Simulation summary

Crystal  Case  Functional  Remark  Result
a free-standing (011) film of 8 cation layers cut from polar orthorhombic (Pca21) HfO2  polar axis c, in-plane lattice relaxed, with areas as cut, with 1 × (OH⁻ added on the positive face and H⁺ added on the negative face) per 37 Å² cell  r²SCAN on r²SCAN+rVV10 geometries  not checked against measurements; rough, as the bare film leaves this phase  energy of reaction of the pristine film with H2O, per charge pair formed on its faces (negative if exothermic) 0.293 eV
T-phase (P42/nmc) ZrO2 (001) film with 2 layers of metal ions and vacuum on both sides  Miller indices referred to a 3.6 × 3.6 × 5.2 Å cell, 2 H2O adsorbed per 26 Å² surface cell on each side  PBEsol on r²SCAN+rVV10 geometries  the same calculation in r2SCAN+rVV10 missed its lab check; the film left that phase as it relaxed, and what it became depends on the search  E_ads per H2O on the clean slab (negative if exothermic) -1.219 eV